Simulation summary

ωB97M-V//ωB97X-D3(BJ) gives the gas-phase abstraction Cu(acac)2 + OH → Cu(CH3C(O)CHC(CH2)O)(acac) + H2O (acac: acetylacetonate) (remark: this method missed its lab check on activation energies) an activation enthalpy at 298 K (from separated reactants, triplet path) of -6.3 kJ/mol.
LAK on r2SCAN geometries gives an O atom (bonded to 1 In and 2 Ga at 1.81 to 2.15 Å) in low-density amorphous InGaZnO₄ (4.75 g/cm³) (no defects, quench #1) (remark: such values missed their lab check; a learned potential made the glass) a quadrupole coupling C_Q of ¹⁷O of 4.35 MHz.